[r²SCAN] monoclinic LiCuO2 [P21/c]: QTAIM atomic charge q(O) = -1.10 e
[r²SCAN] orthorhombic Li2NiO2: QTAIM atomic charge q(O) = -1.33 e
[r²SCAN] monoclinic Li2PdO3 [C2/m]: QTAIM atomic charge q(O) = -1.09 e
[r²SCAN] Li4PdPt2O8 [C2/m]: QTAIM atomic charge q(O) = -1.03 e
[r²SCAN] rhombohedral Li6Tc4O17 [R-3]: QTAIM atomic charge q(O) = -0.94 e
[r²SCAN] beta-Li3VO4: QTAIM atomic charge q(O) = -1.24 e